compound & space group & case & method & remark & result \\
\hline
rhombohedral Bi & - & -1.6% equibiaxial strain in (11-20) & DFT (LDA) & - & near-Fermi-level density of states (DOS, window half-width ≈ 0.2 eV) 0.091 states/eV per atom \\
Na2AgInSe2 & P-6m2 & - & DFT-PBEsol & - & ΔEf -0.44 eV per atom \\
Mg2ZrN2 & P-3m1 & -2% [0001] uniaxial strain & DFT-HSE06 & - & average volume per atom 13.4 Å^3/atom \\
SrH2S2 & P-3m1 & - & DFT (LDA) & - & ΔEf -1.04 eV per atom \\
K2HgTe & Fm-3m & - & DFT-r2SCAN & - & direction-averaged hole mass mh (harmonic mean) 0.556 mₑ \\
Ag2CuSi & P4/mmm & - & MACE-MPA-0 (machine-learned potential) & - & lowest zone-centre optic mode frequency (negative when imaginary) 78.81 cm-1 \\
BaAgGe & P4/nmm & - & r2SCAN+SOC & - & ΔEf -0.38 eV per atom \\
BeAgAuSiS4 & I-4 & - & PET-OMat-S (machine-learned potential) & doubtful: the cell and its end members may not have kept one structure & mixing enthalpy with respect to I-4 BeAg2SiS4 and I-4 BeAu2SiS4 -3.105 meV per atom \\